At the WC level, orthorhombic CsPbBr3 (cesium lead bromide) (space group Cmcm) (remark: doubtful: it includes the strain energy of another functional's geometry) shows an energy of formation of -1.62 eV/atom.